Calculated properties

* amorphous In-Zn-O with In:Zn = 1:3, In atom (with a share of the trapped electrons; neighbours O at 2.12, 2.16 and 2.18 Å; H at 2.01 Å; nearest metal Zn at 2.68 Å; 1.53 Å from the defect) at an O vacancy holding one H (charge -1; as H on metal; the missing O was bonded to 1 In and 3 Zn; nearest metals In at 1.5 Å, Zn at 1.8 Å, Zn at 1.9 Å, Zn at 2.2 Å and In at 3.3 Å): DFT (r2SCAN) (remark: a learned potential made the glass; it may ionize in a larger cell; metals trap two of the electrons, and in HSE06 such forms are almost never as stable as charge +1) change in atomic-sphere s occupancy Δns (same atom, with the defect minus without) 0.07
* diamond cubic Si in Fd-3m, In on Si's site next to interstitial Co, charge 0, spin 1, about C3v symmetry, nucleus: Si with 4 Si at 2.33 to 2.39 Å and 1 Co at 2.46 Å, 2.46 Å from the atom with the most spin, mean of 3 alike: r²SCAN on HSE06 geometries (remark: the isotropic part lacks core polarization) ²⁹Si isotropic hf coupling (Axx + Ayy + Azz)/3 -9.77 MHz, ²⁹Si anisotropic hyperfine parameter b (with A∥ = a + 2b) 1.17 MHz
* ZrC in Fm-3m, interstitial O, most stable site, O takes a site of C and pushes that atom out, O next to 6 Zr and 1 C, host C displaced off the lattice sites, O taken from H2O with release of H2: r²SCAN+rVV10 on rescaled r²SCAN geometries (remark: not checked against measurements) energy of solution ΔE_sol (ZPE not included) 1.12 eV, ΔE_sol (with r2SCAN ZPE correction) 0.88 eV
* wurtzite AlN, pair made of a zinc atom occupying an aluminum lattice site and a hafnium atom occupying an aluminum lattice site, charge-state-specific ground-state geometry: DD-r²SCAN (remark: not checked against measurements) (+1/0) level relative to the valence band maximum 0.89 eV, dε(+1/0)/dP, referenced to the VBM -3 meV/GPa, pressure coefficient of the depth of the (+1/0) charge transition level below the conduction band edge 47 meV/GPa
* wurtzite GaN co-doped with Li (16.7% of cation sites) and Ta (16.7% of cation sites), zero pressure, single Ga32Li8Ta8N48 SQS realization, lowest switching path found with all atoms free to move independently, 48 f.u.: DFT (LDA) (remark: not checked against measurements) ferroelectric switching barrier 68.2 meV per formula unit
* gaseous Mg(NH2)(NEtMe), name: amido(ethylmethylamido)magnesium: G0W0@ωB97X-D3(BJ)//ωB97X-D3(BJ) EB of occupied level 1 (numbered from the HOMO, degenerate levels grouped) 7.6 eV
* α-cristobalite SiO2(101) with a single-silanol density of 4.9 nm⁻², band of the rock of CH3 bonded to N (the 3rd highest in wavenumber of 3 such; 4 modes per cell) at the reacting site after the step O-H* + HfCp(NMe2)3 → O-Hf(C5H5)(NMe2)2* + HNMe2, slab model with a cell area of 1.6 nm²: DFT-PBEsol (remark: not checked against measurements; the product may have lower forms; rough, from few k-points) sum of the two in-plane components of the infrared intensity per cell 15 km/mol
* monoclinic HfO2 in P2_1/c, No. 14, pair made of a missing oxygen atom and a sulfur atom occupying an oxygen lattice site, charge -1, spin 1/2, on the O site with 3 Hf at a mean 2.08 Å and the O site with 3 Hf at a mean 2.08 Å, about C1 symmetry, nucleus: O with 4 Hf at 2.14 to 2.26 Å, 2.14 Å from the atom with the most spin: PBEsol on HSE06 geometries (remark: this charge is never the stable one) ¹⁷O Fermi contact term -0.22 MHz, axial component of the ¹⁷O hyperfine tensor, (A∥ − A_iso)/2 -5.50 MHz, ∫(ρ↑ − ρ↓) dV over the atom's Voronoi cell 0.067 electrons
* Cu(hfac)2 adsorbed on Al/Cu-terminated θ-CuAl2(101), hfac: hexafluoroacetylacetonate: detailed balance with unit sticking on optB88-vdW//rev-vdW-DF2 (remark: the same calculation in rev-vdW-DF2 missed its lab check on binding energies; a bond is so stretched that an adsorbate may be little more than its pieces; some starts fell apart, so it may be short-lived) log10 of the rate constant for desorption in s⁻¹ at 200 °C -26.4, log10 of the rate constant for desorption in s⁻¹ at 300 °C -18.6, log10 of the rate constant for desorption in s⁻¹ at 400 °C -13.2
* Si3N4 in P63/m, cleavage on the (11-21) plane, β-Si3N4-type structure, cut between atomic planes 0.52 Å apart, with Si outermost on both sides: DFT (r2SCAN) (remark: on a k-mesh that may miss the band edges) theoretical band-gap energy at an unrelaxed cleavage opening of 1.05 Å 1.04 eV, theoretical band-gap energy at an unrelaxed cleavage opening of 1.4 Å 0.14 eV, theoretical band-gap energy at an unrelaxed cleavage opening of 1.9 Å 0.43 eV, theoretical band-gap energy at an unrelaxed cleavage opening of 2.6 Å 0.13 eV, theoretical band-gap energy at an unrelaxed cleavage opening of 3.6 Å 0.23 eV
* fluorinated (010)-oriented beta-phase Ga2O3, fluorine areal density 11.6×10¹⁴ cm⁻², ligand transfer F* + NbCl5 → Cl* + NbFCl4, which hands Cl to a top Ga atom (originally bonded to 3 F and 2 O), in-plane supercell area: 1.37 nm2: r²SCAN+rVV10 (remark: not checked against measurements; the ligand ends on another atom; the surface is metastable, as it has a lower form) reaction energy from the most strongly bound state found to the separated products 2.11 eV
* short-circuited TiN(111)/Pca2_1-Hf0.5Zr0.5O2(001)/TiN(111) heterostructure with each electrode terminated by its N plane, 8 cation planes thick, ordered alloy, rock-salt TiN strained to fit the film, abrupt single-domain model, polarization counted from cubic fluorite, with 1 O removed for each outermost cation at its top interface, at the top electrode: TASK on r²SCAN+rVV10 geometries (remark: the same calculation in r2SCAN+rVV10 missed its lab check; an electrode reconstructed; includes any change in the interface's bonding) Φn(P away from electrode) − Φn(P toward electrode) 1.89 eV